compound & space group & functional & average electron effective mass [m_0] \\
\hline
Rb2SrNpTe4 & #10 & r2SCAN+rVV10 & 5.50 \\